DFT results

Mg4RhAu in P4/mmm
functional: hybrid DFT (HSE06)
calculated band gap Eg: 0.00 eV

MgZnIn4O8 in R3m
functional: hybrid DFT (HSE06)
calculated band gap Eg: 2.83 eV

boron nitride in F-43m
functional: non-SCC DFTB (tight binding)
calculated band gap Eg: 8.97 eV
lab value: band gap = 6.4 eV (zincblende, 300 K, indirect)

Nb2WTiC4 in Cm
functional: SOGGA11
calculated band gap Eg: 0.00 eV

TaWN2 in Pmc2_1, on the lattice of TaNbN2
functional: hybrid DFT (HSE06)
calculated band gap Eg: 0.00 eV

BaNi3Zn2 in P6/mmm
functional: hybrid DFT (HSE06)
calculated band gap Eg: 0.00 eV

Ca2Mn2Rh2As3P in C2
functional: optB86b-vdW
calculated band gap Eg: 0.00 eV

stannite-type Cu2CdSiTe4, +1% biaxial strain in the (110) plane
functional: GW (G₀W₀@HSE06)
calculated band gap Eg: 1.11 eV

Hf2Zr2CN3 in P4/mmm, on the lattice of Hf2Nb2CN3
functional: hybrid DFT (HSE06)
calculated band gap Eg: 0.00 eV

CaNiF6 in R-3, +4.5% uniaxial strain along [1-100], other dimensions held
functional: hybrid DFT (HSE06)
calculated band gap Eg: 4.29 eV

ceria (cerium(IV) oxide) in Fm-3m, +1.5% biaxial strain in the (111) plane
functional: PBEsol+D3(BJ)
calculated band gap Eg: 1.96 eV
lab value: unstrained CeO2 (Fm-3m): band gap = 3.19 eV

MoPt2Se4Te2 in P-3m1
functional: DFT (r2SCAN)
calculated band gap Eg: 0.00 eV